{"compound": "ordinary near-interface As–As bond in Al₂O₃/In₀.₅Ga₀.₅As(001) (As-terminated substrate)", "system": "1.2 Å into the In0.5Ga0.5As from interface 1, the upper As-terminated (001) face of In0.5Ga0.5As against Al2O3, total charge +1, reaction: among the atoms of As-H-As, a step that breaks As-As and As-H and forms As-As, O-H and Al-O", "method": "HSE", "remark": "one path at one site in one model; a more direct path may be much lower; more than one step, with one saddle converged; not checked against measurements", "Ea (forward) [eV]": 2.38}
{"compound": "a shorted capacitor of wurtzite Zn0.67Mg0.33O (0001) between Al(111) electrodes", "system": "8 cation planes thick, ordered alloy with zigzag chains of the rarer cation, fcc Al strained to fit the film, single domain", "method": "r²SCAN+rVV10", "remark": "not checked against measurements", "average out-of-plane polar cation–anion displacement in the bulk [Å]": 0.61}
{"compound": "(110) superlattice composed of the perovskites SrTiO₃ and BaZrO₃", "system": "1 and 1 cation planes in turn, stress-free, space group Fmm2", "method": "r²SCAN+rVV10", "remark": "not checked against measurements", "O contribution to the valence band maximum": 0.99, "normalised weight w_Ti at the conduction band edge": 0.73, "normalised weight w_Zr at the conduction band edge": 0.20}
{"compound": "the reaction MoO2Br2* → MoOBr2* + O* on Si-terminated Mo3Si(110)", "method": "optB88-vdW//rev-vdW-DF2", "remark": "this method puts whole depositions too far uphill", "reaction energy relative to isolated adsorbed species, without coadsorbate interactions [eV]": 0.08}
{"compound": "one Xe atom on free-standing monolayer h-BN with a triangular nine-atom hole (six B and three N) whose 9 rim atoms each carry one H", "method": "HSE06-D3(BJ) on r²SCAN+rVV10 geometries", "remark": "r2SCAN+rVV10 missed its lab check on the few such cases measured", "E(physisorbed system) − E(clean surface) − E(free adsorbate) [eV]": -0.240}
{"compound": "O at the Σ7 (321)[-111] symmetric tilt grain boundary in bcc W", "system": "one solute atom per 0.94 nm²", "method": "r²SCAN", "remark": "only its sign was checked against measurements", "ΔW_sep per solute atom (Rice-Wang), as-cleaved solute site, negative for embrittlement [eV]": -2.46, "solute-induced change in work of separation, without solute migration to a more stable surface site [J m-2]": -0.42}
{"compound": "substitutional B–Sc pair on Al sites at the 180° (101̄0) domain wall of wurtzite AlN", "system": "IDB* inversion domain boundary, zigzag, net defect charge 0e, x, y, z = (0.333, 0.667, 0) and (-0.667, -0.333, 0) in the nonpolar parent phase, one defect in every 93 Å² of boundary", "method": "HSE06 on r²SCAN+rVV10 geometries", "remark": "not checked against measurements", "binding energy between defect and domain wall, Eb > 0 for attraction [eV]": 0.201, "unsigned energy difference of the defect between the two domains [eV]": 0.000}
{"compound": "amorphous In-Ga-Zn oxide (In:Ga:Zn = 3:1:2)", "system": "Zn atom (neighbours O at 1.87, 1.91, 2.07 and 2.23 Å; H at 1.96 Å; nearest metal Zn at 2.88 Å; 1.96 Å from the defect) at an O vacancy holding two H (charge +1; as two H on metals; the missing O was bonded to 2 In, 1 Ga and 1 Zn; nearest metals In at 2.1 Å, In at 2.1 Å, Ga at 2.3 Å, Zn at 2.8 Å and Ga at 3.3 Å)", "method": "r²SCAN", "remark": "a learned potential made the glass; this form is never the stable one in HSE06", "s-channel spin population in the atom's projector augmented-wave sphere [electrons]": -0.010, "spin-up minus spin-down p occupancy of the atom's PAW sphere [electrons]": -0.004, "l = 2 spin population in the atom's PAW augmentation sphere [electrons]": 0.055}
{"compound": "two-atom system of uncharged Cs and Au in free space", "system": "classical trajectories on the repulsive branch of the lowest potential curve found, Cs impinging on stationary Au, laboratory impact energy", "method": "scalar-relativistic r²SCAN", "remark": "not checked against measurements", "elastic stopping cross section at 167 eV [eV Å²]": 474, "elastic stopping cross section at 502 eV [eV Å²]": 947, "elastic stopping cross section at 1675 eV [eV Å²]": 1860, "elastic stopping cross section at 5024 eV [eV Å²]": 3120}
{"compound": "polar orthorhombic (Pca21) HfO2 with Gd on 3.12% of the cation sites and Ta on 3.12% of the cation sites", "system": "stress-free, one quasi-random Hf30GdTaO64 cell, uniform polarization reversal with the polar and spacer layers swapping roles", "method": "r²SCAN+rVV10", "remark": "another path to the same state is lower; 4f levels left out", "volume per cation site at the transition state [Å^3]": 35.36, "calculated energy band gap (at the transition state) [eV]": 4.67}
{"compound": "hexagonal La₂O₃", "space_group": "P3̄m1", "system": "native O interstitial next to Si on the La site, ground-state structure at each charge state q", "method": "HSE", "remark": "not checked against measurements", "V_rel (q = -1, EF = VBM) [Å^3]": 9.4, "charge-state -1 relaxation volume, Fermi level pinned to the conduction band edge [Å^3]": 8.6, "linear strain dependence of the formation energy under in-plane biaxial tension on (001), defect charge -1, Fermi level pinned at the valence band edge [meV/%]": 84, "minimum ∂E_form/∂ε over orientations, uniaxial tension along [100] with lateral relaxation, charge state -1, Fermi level at Ev [meV/%]": -14, "upper limit over orientations of the formation energy vs. tensile strain slope, uniaxial stress along [100], charge -1, Fermi energy at the valence band edge [meV/%]": 67}
{"compound": "the reaction CH3CHC(C)O* → CH2CHC(C)O* + H* on Mo(321)", "method": "harmonic transition-state theory on rev-vdW-DF2", "remark": "this method missed its lab check on barriers", "log₁₀ of the forward rate constant kf (s⁻¹) at 200 °C": 10.4, "log₁₀ of the forward rate constant kf (s⁻¹) at 300 °C": 10.9, "log₁₀ of the forward rate constant kf (s⁻¹) at 400 °C": 11.2, "log10(k_rev/s⁻¹) at 300 °C, per site at unit coverages": 3.5}
{"compound": "AlMeCl2 adsorbed on amorphous Al2O3 with 7.2 OH per nm²", "system": "coverage 0.90 × 10¹⁴ cm⁻², molecular state", "method": "RPBE-D3//r²SCAN+rVV10", "remark": "not checked against measurements; one small patch, and a learned potential made the glass; counts from the monomer, though the vapour can be largely dimers; the surface is metastable, as it has a lower form", "adsorption energy, defined as E(adsorbate/surface) − E(surface) − E(free adsorbate) [eV]": -2.23}
{"compound": "a-InGaZnO₄ at a low density of 5.53 g/cm³", "system": "In atom (bonded to 6 O at 2.03 to 2.42 Å), quenched sample no. 4, free of defects", "method": "r²SCAN with semicore states", "remark": "such values missed their lab check, which had only other elements; a learned potential made the glass", "C_Q(¹¹⁵In) [MHz]": -212}
{"compound": "the Σ17 (223)[1-10] symmetric tilt grain boundary in L12 Al3Sc", "method": "LAK + Landauer transport", "remark": "the same calculation in r2SCAN missed its lab check on pure metals' clean boundaries", "AR [fΩ m²]": 1.59, "mean electron reflection probability [%]": 46.8, "Landauer conductance per unit area [×10¹⁵ S/m²]": 0.2943}
{"compound": "methylated amorphous SiO2 (a model of SiOCH), with 2.8 Si-CH3 and 1.4 OH per nm²", "system": "reaction O-H* + Ru(cymene)(chd) → O-Ru(cymene)(chd·H)* (Ru(cymene)(chd) = (1,3-cyclohexadiene)(p-cymene)ruthenium) at a full inhibitor layer of bis(dimethylamino)dimethylsilane (bound by SiMe2(NMe2)2 + H* → SiC4H12N* + C2H7N; 0.7 per nm²), 1.45 nm² cell, gas at 10 Pa", "method": "transition-state theory on HSE06-D3(BJ)//r²SCAN+rVV10", "remark": "not checked against measurements; from a constrained structure, not a true saddle; one patch of a glass that a learned potential made; the slab may have a lower form; with estimated vibrations", "Arrhenius activation energy for reaction from the adsorbed state (250 °C) [eV]": 2.04, "log10 k_fwd (k_fwd in s⁻¹, adsorbed reactant) at 250 °C": -7.8, "log10(k_rev/s⁻¹) at 250 °C": -1.0, "log10 of the forward rate per site in s⁻¹ at 250 °C, ignoring the reverse reaction": -14.7}